Computed values

crystal; space group; case; theory; remark; result
CHfNbSi; Pmn21, no. 31; -; PET-MAD-S 1.6 (machine-learned potential); without LO-TO splitting; highest-frequency Γ mode without LO–TO splitting 654 cm⁻¹
Ba2CuFO2; R-3m, no. 166; -; RS-DDH; -; calculated direct band gap 4.875 eV
I6VZr; P-31m, no. 162; at a pressure of 8 GPa; DFT-LDA; "not the ground state; doubtful"; volume per atom 27 Å³ per atom
Cd4LaY; F-43m, no. 216; -; r2SCAN meta-GGA; without LO-TO splitting; highest-frequency Γ mode without LO–TO splitting 172 cm⁻¹